Computed values

TiNbSi₄ (#22)
functional: PET-OMat-S (machine-learned potential)
shear modulus (Hill average): 116.3 GPa
Young's modulus (Hill average): 279.7 GPa